V_{In}[0] (site 3 of 3) in In7Bi (P-6m2) (periodic cell with 24 atoms) was studied in DFT (PBEsol), where its mean outward relaxation of the nearest neighbours around the defect equals -0.033 angstrom and its maximum atomic displacement in the host lattice equals 0.049 angstrom. Within DFT (PBEsol), Pb_{Au}[0] in Au2Pb (I41/amd) (-0.8% biaxial strain in the (001) plane, 24-atom supercell) is found to have a mean outward relaxation of the nearest neighbours around the defect of 0.087 angstrom and a maximum atomic displacement in the host lattice of 0.158 angstrom. V_{Nb}[0] in NbMoSe4 (P-6m2) (periodic cell with 24 atoms) was studied in PBE+D3(BJ), where its mean outward relaxation of the nearest neighbours around the defect equals 0.005 angstrom and its maximum atomic displacement in the host lattice equals 0.068 angstrom. Within PBE+D3(BJ), V_{Pt}[0] (site 1 of 5) in ordered PtS0.8Se1.2 (P1) (periodic cell with 30 atoms) is found to have a mean outward relaxation of the nearest neighbours around the defect of -0.065 angstrom and a maximum atomic displacement in the host lattice of 0.441 angstrom. Within r2SCAN+rVV10, Mo_{W}[0] (next to 3 S and 3 Se) in W2Mo2S5Se3 (P3m1) (periodic cell with 48 atoms) is found to have a mean outward relaxation of the nearest neighbours around the defect of 0.001 angstrom and a maximum atomic displacement in the host lattice of 0.008 angstrom. A neutral Si-on-Pd antisite (11-fold site) in Pd6GeSi2 (P3) (27-atom cell) was studied in DFT (PBE), where its mean outward relaxation of the nearest neighbours around the defect equals -0.030 angstrom and its maximum atomic displacement in the host lattice equals 0.452 angstrom. Within DFT (PBEsol), V_{N}[0] (next to 3 Si) in ordered Ge1.5Si1.5N4 (P-6) (periodic cell with 28 atoms) is found to have a mean outward relaxation of the nearest neighbours around the defect of -0.084 angstrom and a maximum atomic displacement in the host lattice of 0.088 angstrom. V_{Se}[0] (site 4 of 4) in ordered Ta0.75Nb0.25Se2 (P-6m2) (periodic cell with 36 atoms) was studied in PBE+D3(BJ), where its mean outward relaxation of the nearest neighbours around the defect equals 0.253 angstrom and its maximum atomic displacement in the host lattice equals 0.547 angstrom. Within PBE+D3(BJ), a neutral Se vacancy (site 1 of 4) in W3MoSe8 (Pmm2) (24-atom cell) is found to have a mean outward relaxation of the nearest neighbours around the defect of -0.078 angstrom and a maximum atomic displacement in the host lattice of 0.098 angstrom. V_{As}[0] in FeAsCl (Pmn21) (periodic cell with 24 atoms) was studied in DFT (PBEsol), where its mean outward relaxation of the nearest neighbours around the defect equals 0.193 angstrom and its maximum atomic displacement in the host lattice equals 0.207 angstrom. Within DFT-LDA, V_{Fe}[0] (next to 4 B, 3 Co and 8 Fe) in Fe3CoB2 (Fmm2) (biaxially strained by +1.6% in the (010) plane (tetragonal {110}), cell of 24 atoms) is found to have a mean outward relaxation of the nearest neighbours around the defect of -0.030 angstrom and a maximum atomic displacement in the host lattice of 0.090 angstrom. V_{Si}[0] in TiPtSi (I-4m2) (-0.8% biaxial epitaxial strain on (001) (ordered-phase indexing), 24-atom simulation cell) was studied in DFT (PBE), where its mean outward relaxation of the nearest neighbours around the defect equals 0.062 angstrom and its maximum atomic displacement in the host lattice equals 0.062 angstrom. Within DFT (PBE), a neutral Si vacancy in PbSiC2 (P-4m2) (32-atom cell) is found to have a mean outward relaxation of the nearest neighbours around the defect of 0.429 angstrom and a maximum atomic displacement in the host lattice of 0.430 angstrom. V_{C}[0] (site 1 of 3) in SnSi4C3Ge2 (Cm) (periodic cell with 30 atoms) was studied in DFT (PBE), where its mean outward relaxation of the nearest neighbours around the defect equals 0.198 angstrom and its maximum atomic displacement in the host lattice equals 0.748 angstrom. V_{La}[0] in LaBeSbO (P4/nmm) (periodic cell with 32 atoms) was studied in DFT (PBE), where its mean outward relaxation of the nearest neighbours around the defect equals 0.249 angstrom and its maximum atomic displacement in the host lattice equals 0.250 angstrom. Within DFT (PBEsol), a neutral O vacancy (site 2 of 3) in PbSn3O8 (Cmmm) (24-atom cell) is found to have a mean outward relaxation of the nearest neighbours around the defect of -0.122 angstrom and a maximum atomic displacement in the host lattice of 0.712 angstrom.